Computed values

## Ge vacancy near the SiO2/relaxed Si0.25Ge0.75(001) interface, at a depth of 2.1 Å in the Si0.25Ge0.75 from interface 2, with 2 Ge + 2 Si as nearest neighbors
TASK results
remark: one site in one model; one charge is only metastable; not converged with the cell's size; the same calculation in HSE06 missed its lab check
ε(+1/0) − E_VBM, Si0.25Ge0.75: -0.38 eV